aluminum by r²SCAN => single-axis rms displacement u_rms (Al, 298 K) 0.090 Å
triclinic Ca₂PbAlF₉ (P1̄) by r²SCAN+rVV10 => single-axis rms displacement u_rms (Ca, 298 K) 0.082 Å, single-axis rms displacement u_rms (Pb, 298 K) 0.106 Å, single-axis rms displacement u_rms (Al, 298 K) 0.081 Å, single-axis rms displacement u_rms (F, 298 K) 0.111 Å
La2CoFeO6 (R-3) by r²SCAN+U => single-axis rms displacement u_rms (La, 298 K) 0.071 Å, single-axis rms displacement u_rms (Co, 298 K) 0.052 Å, single-axis rms displacement u_rms (Fe, 298 K) 0.060 Å, single-axis rms displacement u_rms (O, 298 K) 0.087 Å
hexagonal Nb₇Ru₆B₈ (P6/m) by r²SCAN => single-axis rms displacement u_rms (Nb, 298 K) 0.048 Å, single-axis rms displacement u_rms (Ru, 298 K) 0.052 Å, single-axis rms displacement u_rms (B, 298 K) 0.065 Å
SrAg2O4 (I41/a) by r²SCAN => single-axis rms displacement u_rms (Ag, 298 K) 0.071 Å, single-axis rms displacement u_rms (Sr, 298 K) 0.083 Å, single-axis rms displacement u_rms (O, 298 K) 0.088 Å
monoclinic BaVAs₂O₈ (P2₁/c) by r²SCAN+U => single-axis rms displacement u_rms (Ba, 298 K) 0.115 Å, single-axis rms displacement u_rms (V, 298 K) 0.089 Å, single-axis rms displacement u_rms (As, 298 K) 0.086 Å, single-axis rms displacement u_rms (O, 298 K) 0.119 Å
orthorhombic dimolybdenum carbide (Pbcn) by r²SCAN => single-axis rms displacement u_rms (Mo, 298 K) 0.056 Å, single-axis rms displacement u_rms (C, 298 K) 0.062 Å
monoclinic AgPb₂Br₅ (C2/c) by r²SCAN+rVV10 => single-axis rms displacement u_rms (Ag, 298 K) 0.199 Å, single-axis rms displacement u_rms (Pb, 298 K) 0.180 Å, single-axis rms displacement u_rms (Br, 298 K) 0.152 Å
tetragonal Mg₁₄NiMnO₁₆ (P4/mmm) by r²SCAN+U => single-axis rms displacement u_rms (Mg, 298 K) 0.064 Å, single-axis rms displacement u_rms (Ni, 298 K) 0.059 Å, single-axis rms displacement u_rms (Mn, 298 K) 0.062 Å, single-axis rms displacement u_rms (O, 298 K) 0.064 Å
Zr4Zn2O (C2/m) by r²SCAN => single-axis rms displacement u_rms (Zr, 298 K) 0.075 Å, single-axis rms displacement u_rms (Zn, 298 K) 0.091 Å, single-axis rms displacement u_rms (O, 298 K) 0.075 Å
tetragonal CuBe₂GaSe₄ (I4̄2m) by r²SCAN => single-axis rms displacement u_rms (Cu, 298 K) 0.110 Å, single-axis rms displacement u_rms (Be, 298 K) 0.100 Å, single-axis rms displacement u_rms (Ga, 298 K) 0.088 Å, single-axis rms displacement u_rms (Se, 298 K) 0.083 Å
orthorhombic PbSnS₃ (Pnma) by r²SCAN+rVV10 => single-axis rms displacement u_rms (Pb, 298 K) 0.127 Å, single-axis rms displacement u_rms (Sn, 298 K) 0.098 Å, single-axis rms displacement u_rms (S, 298 K) 0.102 Å
orthorhombic CuBSeS (I2₁2₁2₁) by r²SCAN => single-axis rms displacement u_rms (Cu, 298 K) 0.101 Å, single-axis rms displacement u_rms (B, 298 K) 0.079 Å, single-axis rms displacement u_rms (Se, 298 K) 0.072 Å, single-axis rms displacement u_rms (S, 298 K) 0.073 Å
rhombohedral Ca₃Lu₄O₉ (R3) by r²SCAN => single-axis rms displacement u_rms (Ca, 298 K) 0.087 Å, single-axis rms displacement u_rms (Lu, 298 K) 0.066 Å, single-axis rms displacement u_rms (O, 298 K) 0.089 Å
orthorhombic silver tetrafluoroborate (Pnma) by r²SCAN => single-axis rms displacement u_rms (Ag, 298 K) 0.161 Å, single-axis rms displacement u_rms (B, 298 K) 0.133 Å, single-axis rms displacement u_rms (F, 298 K) 0.181 Å
PbB4O7 (Pmn21) by r²SCAN => single-axis rms displacement u_rms (Pb, 298 K) 0.085 Å, single-axis rms displacement u_rms (B, 298 K) 0.059 Å, single-axis rms displacement u_rms (O, 298 K) 0.063 Å
Mg4ZnO5 (C2/m) by r²SCAN => single-axis rms displacement u_rms (Mg, 298 K) 0.064 Å, single-axis rms displacement u_rms (Zn, 298 K) 0.068 Å, single-axis rms displacement u_rms (O, 298 K) 0.065 Å
C14 YMg2 (P63/mmc) by r²SCAN => single-axis rms displacement u_rms (Y, 298 K) 0.111 Å, single-axis rms displacement u_rms (Mg, 298 K) 0.110 Å
trigonal GeSi₇O₁₆ (P3₁21) by r²SCAN => single-axis rms displacement u_rms (Ge, 298 K) 0.078 Å, single-axis rms displacement u_rms (Si, 298 K) 0.076 Å, single-axis rms displacement u_rms (O, 298 K) 0.106 Å
triclinic Sr₆YMn(BO₃)₆ (P1̄) by r²SCAN+U => single-axis rms displacement u_rms (Sr, 298 K) 0.085 Å, single-axis rms displacement u_rms (Y, 298 K) 0.074 Å, single-axis rms displacement u_rms (Mn, 298 K) 0.069 Å, single-axis rms displacement u_rms (B, 298 K) 0.078 Å, single-axis rms displacement u_rms (O, 298 K) 0.093 Å
orthorhombic LaPtGa (Pnma) by r²SCAN => single-axis rms displacement u_rms (La, 298 K) 0.097 Å, single-axis rms displacement u_rms (Pt, 298 K) 0.097 Å, single-axis rms displacement u_rms (Ga, 298 K) 0.100 Å
vlodavetsite (Ca₂Al(SO₄)₂ClF₂·4H₂O) by r²SCAN => single-axis rms displacement u_rms (F, 298 K) 0.127 Å
rhombohedral MgIn₂N₂ (R3̄m) by r²SCAN => single-axis rms displacement u_rms (Mg, 298 K) 0.088 Å, single-axis rms displacement u_rms (In, 298 K) 0.070 Å, single-axis rms displacement u_rms (N, 298 K) 0.075 Å
rhombohedral Ga₇S₁₀ (R32) by r²SCAN => single-axis rms displacement u_rms (Ga, 298 K) 0.102 Å, single-axis rms displacement u_rms (S, 298 K) 0.107 Å
monoclinic indium tantalate (C2/m) by r²SCAN => single-axis rms displacement u_rms (In, 298 K) 0.075 Å, single-axis rms displacement u_rms (Ta, 298 K) 0.069 Å, single-axis rms displacement u_rms (O, 298 K) 0.095 Å
monoclinic SnGeS₃ (P2₁/c) by r²SCAN+rVV10 => single-axis rms displacement u_rms (Sn, 298 K) 0.146 Å, single-axis rms displacement u_rms (Ge, 298 K) 0.108 Å, single-axis rms displacement u_rms (S, 298 K) 0.126 Å
β-germanium disulfide by r²SCAN+rVV10 => single-axis rms displacement u_rms (Ge, 298 K) 0.133 Å, single-axis rms displacement u_rms (S, 298 K) 0.158 Å
tetragonal KCuO (I4/mmm) by r²SCAN => single-axis rms displacement u_rms (K, 298 K) 0.131 Å, single-axis rms displacement u_rms (Cu, 298 K) 0.118 Å, single-axis rms displacement u_rms (O, 298 K) 0.123 Å
dolomite-type BaSn(BO₃)₂ by r²SCAN => single-axis rms displacement u_rms (Ba, 298 K) 0.098 Å, single-axis rms displacement u_rms (Sn, 298 K) 0.073 Å, single-axis rms displacement u_rms (B, 298 K) 0.084 Å, single-axis rms displacement u_rms (O, 298 K) 0.105 Å
hexagonal AlTi₄N₃ (P6₃/mmc) by r²SCAN => single-axis rms displacement u_rms (Al, 298 K) 0.076 Å, single-axis rms displacement u_rms (Ti, 298 K) 0.053 Å, single-axis rms displacement u_rms (N, 298 K) 0.057 Å
Rb2ThF6 (P-62m) by r²SCAN => single-axis rms displacement u_rms (Rb, 298 K) 0.124 Å, single-axis rms displacement u_rms (Th, 298 K) 0.084 Å, single-axis rms displacement u_rms (F, 298 K) 0.120 Å
orthorhombic BaYCuTe₂Se (Cmcm) by r²SCAN+rVV10 => single-axis rms displacement u_rms (Ba, 298 K) 0.106 Å, single-axis rms displacement u_rms (Y, 298 K) 0.093 Å, single-axis rms displacement u_rms (Cu, 298 K) 0.137 Å, single-axis rms displacement u_rms (Te, 298 K) 0.095 Å, single-axis rms displacement u_rms (Se, 298 K) 0.093 Å